Computed values

vdW-DF-cx run on SnMgSSe, sheet, isotropic in-plane strain of +2.25% (remark: doubtful) finished: electron affinity = 4.55 eV
DFT-PBEsol run on SnMoS4, sheet, isotropic in-plane strain of +0.8% finished: electron affinity = 5.84 eV
HLE17 run on Ge2SeTe, sheet, -0.75% biaxial strain in its plane (remark: doubtful) finished: electron affinity = 4.34 eV
rMS-RPBEl run on PbFI, sheet, uniaxially strained in-plane by +1%, normal to a shortest lattice vector finished: electron affinity = 3.87 eV
MS2 run on Sn2SeTe, sheet finished: electron affinity = 3.60 eV
DFT-PBEsol run on Sn2SSe, sheet, isotropic in-plane strain of +1.5% finished: electron affinity = 3.46 eV
HSEsol run on BiSbTe3, sheet, uniaxial strain of +4% parallel to the shortest primitive vector finished: electron affinity = 4.64 eV
HSE06@PBE run on stannic sulfide, sheet, isotropic in-plane strain of +2.4% finished: electron affinity = 5.05 eV
DFT (LDA) run on Pb2SeTe, sheet, using the Sn2SeTe cell parameters (remark: doubtful) finished: electron affinity = 3.73 eV
DFT (LDA) run on bismuth(III) oxyiodide, sheet, isotropic in-plane strain of +0.75% finished: electron affinity = 5.00 eV
DFT (r2SCAN) run on InSiTe3, sheet, isotropic in-plane strain of -3% finished: electron affinity = 4.18 eV
DFT-PBEsol run on tungsten(IV) sulfide, sheet, isotropic in-plane strain of -1% finished: electron affinity = 3.74 eV
DFT-PBEsol run on CuCl2, sheet, -1.2% uniaxial strain in its plane, at right angles to a shortest lattice vector finished: electron affinity = 6.35 eV
DFT (LDA) run on germanous oxide, sheet finished: electron affinity = 3.49 eV
HISS run on Hf3TiS8, sheet, +1.5% biaxial strain in its plane finished: electron affinity = 5.28 eV
DFT (r2SCAN) run on hafnium(IV) sulfide, sheet finished: electron affinity = 5.03 eV
DFT (LDA) run on anhydrous magnesium chloride, sheet finished: electron affinity = 2.29 eV
DFT-PBEsol run on titanium disulphide, sheet, using the HfS2 cell parameters finished: electron affinity = 5.72 eV
DFT (r2SCAN) run on Al2SeS, sheet, on the lattice of Ga2SeS finished: electron affinity = 3.87 eV
HSE06@PBE run on GST-124, sheet, uniaxial strain of +2% parallel to the shortest primitive vector (remark: doubtful) finished: electron affinity = 4.64 eV
HSE06@PBE run on SnCdSe2, sheet (remark: doubtful) finished: electron affinity = 4.29 eV
r²SCAN-L run on Ge2S3Se, sheet, using the Sn2S3Se cell parameters finished: electron affinity = 5.89 eV
HSE06@PBE run on zirconium disulphide, sheet, using the SnS2 cell parameters finished: electron affinity = 4.81 eV
DFT (LDA) run on ZnCl2, sheet, -0.75% biaxial strain in its plane finished: electron affinity = 3.01 eV
DFT (LDA) run on As4S3Te3, sheet, isotropic in-plane strain of +1.5% (remark: doubtful) finished: electron affinity = 5.05 eV
DFT-PBEsol run on Na2BrI, sheet (remark: doubtful) finished: electron affinity = 2.11 eV
DFT (r2SCAN) run on WMoS3Se, sheet, uniaxially strained in-plane by +1%, normal to a shortest lattice vector (remark: doubtful) finished: electron affinity = 4.44 eV
mTASK run on Ge2Bi2Se5, sheet, isotropic in-plane strain of +0.5% finished: electron affinity = 4.22 eV
DFT-PBEsol run on InSbSiTe4, sheet (remark: doubtful) finished: electron affinity = 4.36 eV
DFT (LDA) run on SnSe, sheet, +3% biaxial strain in its plane finished: electron affinity = 3.90 eV
DFT (LDA) run on GeSc2Se4, sheet (remark: doubtful) finished: electron affinity = 5.25 eV
DFT (r2SCAN) run on Sn2GeSe6, sheet, isotropic in-plane strain of -0.5% finished: electron affinity = 5.45 eV